First-principles data

formula; symmetry; case; method; remark; result; observed
hexagonal ZrRhAs(101̄0) slab; P6̄2m, #189; t_film = 11.5 Å; DFT (PBEsol); doubtful: the cell's symmetry or starting geometry may have kept it from a lower structure; electron work function 3.6 eV; -
hexagonal SrCuBi(112̄0) slab; P6̄m2, #187; t_film = 18.2 Å; DFT (r2SCAN); -; mean density of states in a window of roughly ±0.2 eV centred on EF 0.160 states/eV per atom; -
A15 V3Sb; Pm-3n; Ga substituting for Sb, 1 in 8; DFT (PBEsol); -; ΔE_sub 0.4 eV; -
tetragonal MoCoGa; I4mm, #107; neutral molybdenum antisite on the gallium site, supercell of 27 atoms; HISS; doubtful; total magnetic moment per cell 16.13 Bohr magnetons; -
tetragonal ScZrRuIn; P4mm, #99; -; DFT (r2SCAN); -; formation energy from the elements -0.6 eV atom⁻¹; -
monoclinic ZnSbN; Cm, #8; zinc-site cadmium (site 2 of 2), sublattice concentration 1/10; rVV10; doubtful: the average over energy may be far from the value at the Fermi level itself, and can even change the other way; mean density of states in a window of roughly ±0.4 eV centred on EF 0.197 states/eV per atom; -
orthorhombic NbCo₃Ni₃Al; Amm2, #38; neutral nickel antisite on the aluminum site, 32-atom cell, chemical potentials of the pure elements; SOGGA; doubtful: it includes the strain energy of another functional's geometry; formation energy 1.5 eV; -
orthorhombic TiAuZnGa; Pmmm, #47; neutral gallium antisite on the gold site, supercell of 32 atoms; DFT (r2SCAN); -; mean density of states in a window of roughly ±0.4 eV centred on EF 0.523 states/eV per atom; -
monoclinic zinc silicon phosphide; C2, #5; -; PBEsol+D3(BJ); -; me* 0.35 m0; ZnSiP2 (I-42d): electron mass = 0.4 m_e (single crystal)
hexagonal Ti₅Sn₃O; P6₃/mcm, #193; -; hybrid DFT (HSE06); -; mean density of states in a window of roughly ±0.4 eV centred on EF 0.482 states/eV per atom; -
tetragonal Ni₂AuIn(100) slab; I4̄m2, #119; t_film = 5.7 Å; DFT (r2SCAN); -; electron work function 4.6 eV; -
monoclinic Sc₄InAlN₆; P2/m, #10; aluminum-site cadmium, sublattice concentration 1/4; DFT (r2SCAN); -; "cell length a 5.527 Å; lattice constant b 3.191 Å; lattice parameter c 7.693 Å; mean distance between the dopant and its 6 nearest neighbours 2.363 Å; relative variation of the volume per atom 1.861 %"; -
tetragonal Y₅AuTe₄; I4/m, #87; -; PET-OMAD-S (machine-learned potential); -; "arithmetic mean of the Voigt and Reuss shear moduli 27.92 GPa; polycrystalline Young's modulus (Hill) 72.66 GPa; single-crystal elastic constant C11 125.7 GPa; single-crystal elastic constant C12 34.23 GPa; single-crystal elastic constant C13 17.34 GPa; single-crystal elastic constant C33 160.5 GPa"; -
monoclinic NaFeGe₂O₆(110) slab; C2/c, #15; t_film = 13.1 Å; DFT (PBEsol); not the ground state; magnetization M 0.5 Bohr magnetons per atom; -
orthorhombic NiCu₅(010) slab; Amm2, #38; t_film = 5.0 Å; vdW-DF2; -; electron work function 4.8 eV; -
fergusonite yttrium orthovanadate; -; vanadium-site silver, sublattice concentration 1/4; hybrid DFT (HSE06); doubtful; calculated widest gap in the density of states around EF 1.590 eV; undoped YVO4 (I41/amd): band gap = 3.8 eV
monoclinic Na₂Li₂RuO₄; C2/m, #12; lithium-site lead, sublattice concentration 1/6; DFT (r2SCAN); not the ground state; "total magnetic moment per cell 5 Bohr magnetons; maximum local spin moment 1.246 Bohr magnetons"; -
monoclinic Ti₃Si₂Ge₄; C2, #5; -; DFT (LDA); -; mean density of states in a window of roughly ±0.4 eV centred on EF 0.456 states/eV per atom; -
IrRhZnGa; F-43m; -; DFT (r2SCAN); -; volume per atom 13 Å³ per atom; -
LaNi2Al5; Immm; -; hybrid DFT (HSE06); -; mean density of states in a window of roughly ±0.2 eV centred on EF 0.274 states/eV per atom; -
monoclinic Ca₅MnP₄; Cm, #8; neutral manganese antisite on the calcium site (site 3 of 5), 30-atom cell, chemical potentials of the pure elements; DFT (r2SCAN); not the ground state; formation energy 2.4 eV; -
HfZr3Co4; Pmmm; -; hybrid DFT (HSE06); -; mean density of states in a window of roughly ±0.4 eV centred on EF 0.878 states/eV per atom; -
Mg2Cd4Te3Se3; P1; -; r²SCAN+rVV10; doubtful: it includes the strain energy of another functional's geometry; enthalpy of mixing ΔH_mix from the Cc end members MgCd₂Te₃ and MgCd₂Se₃ 9.789 meV per atom; -
1T-platinum disulfide; -; -; r²SCAN+rVV10; -; "cell length a 3.552 Å; lattice parameter c 5.123 Å"; a = 3.55, c = 5.03 Å (CdI2 type (C6))